Computed values

compound & space group & theory & result \\
\hline
Mg$_6$Ni$_2$Sn & Immm, No. 71 & r²SCAN & interband contribution to ε$_2$ at 0.5 eV 96; interband contribution to ε$_2$ at 0.75 eV 61; interband contribution to ε$_2$ at 1 eV 37; interband contribution to ε$_2$ at 1.25 eV 30; interband contribution to ε$_2$ at 1.5 eV 28; interband contribution to ε$_2$ at 2 eV 22 \\
ScFePd$_6$ & P4/mmm, No. 123 & r²SCAN & interband contribution to ε$_2$ at 0.5 eV 44; interband contribution to ε$_2$ at 0.75 eV 39; interband contribution to ε$_2$ at 1 eV 39; interband contribution to ε$_2$ at 1.25 eV 37; interband contribution to ε$_2$ at 1.5 eV 33; interband contribution to ε$_2$ at 2 eV 21 \\
AgZn$_3$ & P6$_3$/mmc, No. 194 & r²SCAN & interband contribution to ε$_2$ at 0.5 eV 26; interband contribution to ε$_2$ at 0.75 eV 9.0; interband contribution to ε$_2$ at 1 eV 7.8; interband contribution to ε$_2$ at 1.25 eV 6.4; interband contribution to ε$_2$ at 1.5 eV 5.6; interband contribution to ε$_2$ at 2 eV 26 \\
Sr$_2$Pt$_3$InGe$_4$ & P$\bar{4}$m2, No. 115 & r²SCAN & interband contribution to ε$_2$ at 0.5 eV 56; interband contribution to ε$_2$ at 0.75 eV 36; interband contribution to ε$_2$ at 1 eV 24; interband contribution to ε$_2$ at 1.25 eV 16; interband contribution to ε$_2$ at 1.5 eV 17; interband contribution to ε$_2$ at 2 eV 11 \\
Cu$_3$AsO$_4$ & P$\bar{4}$3m, No. 215 & r²SCAN & interband contribution to ε$_2$ at 0.5 eV 5.2; interband contribution to ε$_2$ at 0.75 eV 6.6; interband contribution to ε$_2$ at 1 eV 4.6; interband contribution to ε$_2$ at 1.25 eV 3.8; interband contribution to ε$_2$ at 1.5 eV 3.3; interband contribution to ε$_2$ at 2 eV 2.7 \\
Zr$_2$TiAgN & P4/mmm, No. 123 & r²SCAN & interband contribution to ε$_2$ at 3 eV 11; interband contribution to ε$_2$ at 5 eV 6.5 \\
La2CuAl2 & C2/m & r²SCAN & interband contribution to ε$_2$ at 0.5 eV 72; interband contribution to ε$_2$ at 0.75 eV 48; interband contribution to ε$_2$ at 1 eV 41; interband contribution to ε$_2$ at 1.25 eV 32; interband contribution to ε$_2$ at 1.5 eV 26; interband contribution to ε$_2$ at 2 eV 23 \\
YNiSn$_2$ & Cmcm, No. 63 & r²SCAN & interband contribution to ε$_2$ at 3 eV 15; interband contribution to ε$_2$ at 5 eV 10 \\